Calculated properties

## an O vacancy near the interface of monoclinic HfO2(001) on amorphous SiO2, 2.0 Å into the amorphous SiO2 from interface 1, at a site bonded to 2 Si
HSE06 results
remark: one site in one model; shallow levels aren't counted; a nearby site is lower; a lower state of another sort isn't counted
stable charge with the Fermi level at the VBM of monoclinic HfO2: 2 e
stable charge with the Fermi level at the CBM of monoclinic HfO2: 0.00 e